Q: What does PBEsol give for a (11-20) slab of Co3Ge2 (cobalt germanide) in P-6m2 (5.8 Å slab)?
A: The theoretical band gap is 0.00 eV.

Q: What does PBE give for a (111) slab of Sr2CoH6 (strontium cobalt hydride) in Fm-3m (17.2 Å slab)?
A: The specific surface energy is 0.50 J/m².

Q: What does HSE06 give for a two-dimensional crystal of ordered AlTe0.5Se0.5 in R3m (4L) (remark: doubtful: the run may have ended in a false, metastable or unconverged electronic or spin state)?
A: The ionization potential (IP) is 4.98 eV.

Task: estimate the PBEsol result for a (010) slab of Lu-Pt-Ni-Bi compound Lu3Pt2NiBi3 in Imm2 (6.9 Å slab).
Answer: mean nearest-neighbour distance 2.729 Å, separation of the film's two opposite outermost atomic planes 4.922 Å and minimum distance between any two atoms 2.646 Å